| Formula | Case | Theory | Remark | Result |
|---|---|---|---|---|
| N2H4/θ-TaN(0001), bare Ta termination | molecular adsorption, coverage 1.12 nm⁻² | r²SCAN+rVV10 | this method missed its lab check; the surface is metastable, as it has a lower form; at best metastable, as a reacted form is lower in r2SCAN+rVV10 | E_slab+ads − E_slab − E_ads,free -2.07 eV |
| atomic Cl adsorbed on Al-terminated θ-CuAl2(001) precovered with 15.7 Al per nm² | slab cell with a surface area of 1.46 nm² | optB88-vdW//rev-vdW-DF2 | the same calculation in rev-vdW-DF2 missed its lab check on clean surfaces; the surface itself rearranges | chemisorption or physisorption energy (negative if bound) -3.88 eV; change in adsorption energy relative to the clean surface (positive = weaker binding) 0.06 eV |
| TiI4 on an amorphous SiO2 film surface with [OH] = 4.1 nm⁻² | molecular adsorption, coverage 0.69 nm⁻² | ωB97M-V//r²SCAN+rVV10 | the same calculation in r2SCAN+rVV10 missed its lab check; one small patch, and a learned potential made the glass; the surface is metastable, as it has a lower form | E_slab+ads − E_slab − E_ads,free -0.91 eV |
| MoOF on the (110) surface of molybdenum precovered with 8.9 carbon atoms per nm² | slab cell with a surface area of 1.12 nm² | r²SCAN+rVV10//rev-vdW-DF2 | the same calculation in rev-vdW-DF2 missed its lab check on clean surfaces; the surface itself rearranges; the layer rearranges into a higher form than its reference, and a lower one may exist; an adsorbed state may be short-lived; the layer has a lower arrangement that the search missed; may include a further rebuilding of the surface | chemisorption or physisorption energy (negative if bound) -6.49 eV; change in adsorption energy relative to the clean surface (positive = weaker binding) -0.91 eV |
| WCl5/β-Si3N4(0001) with 6.0 OH and 6.0 NH per nm² | molecular adsorption, coverage 0.67 nm⁻² | HSE06-D3//r²SCAN+rVV10 | not checked against measurements; the surface is metastable, as it has a lower form; a bond of the surface opens | E_slab+ads − E_slab − E_ads,free -1.86 eV |
| NH3 adsorbed on bare Ru(0001) | coverage 0.99 per nm², intact | vdW-DF2 | the same calculation in r2SCAN+rVV10 missed its lab check | E_slab+ads − E_slab − E_ads,free -0.90 eV |
| Al(N(CH3)2)(C2H5)2 adsorbed on Al-terminated Al3Ta(110) | - | optB88-vdW//rev-vdW-DF2 | the same calculation in rev-vdW-DF2 missed its lab check; some starts fell apart, so it may be short-lived | chemisorption or physisorption energy (negative if bound) -2.10 eV; energy of formation from Al(s), CH4(g), NH3(g) and H2(g) 2.11 eV |
| Si2H6 adsorbed on the clean m-ZrO2(-111) surface | molecular adsorption, coverage 0.75 nm⁻² | RPBE-D3//r²SCAN+rVV10 | not checked against measurements; at best metastable, as a reacted form is lower in r2SCAN+rVV10 | E_slab+ads − E_slab − E_ads,free -0.56 eV |
| NH3 adsorbed on the clean Ta(110) surface | molecular adsorption, coverage 0.81 nm⁻² | rev-vdW-DF2 | the same calculation in r2SCAN+rVV10 missed its lab check | E_slab+ads − E_slab − E_ads,free -1.07 eV |
| Si(100)-(2×1) with one NH2 and one H on each dimer (NH2 all on the same side of the row) and adsorbed SiH2Cl2 | molecular adsorption, coverage 0.85 nm⁻² | rev-vdW-DF2//r²SCAN+rVV10 | not checked against measurements; at best metastable, as a reacted form is lower in r2SCAN+rVV10 | E_slab+ads − E_slab − E_ads,free -0.47 eV |
| HfCp(NMe2)3 adsorbed on bare TiN(100) | coverage 0.86 per nm², intact | rev-vdW-DF2 | the same calculation in r2SCAN+rVV10 missed its lab check | E_slab+ads − E_slab − E_ads,free -1.65 eV |
| RhCl(PF3)2 adsorbed on the Rh(211) surface | - | optB88-vdW//rev-vdW-DF2 | the same calculation in rev-vdW-DF2 missed its lab check; a bond is so stretched that an adsorbate may be little more than its pieces; some starts fell apart, so it may be short-lived | chemisorption or physisorption energy (negative if bound) -4.23 eV; formation energy with Rh(s), HCl(g), HF(g), PH3(g) and H2(g) as reference species -7.24 eV |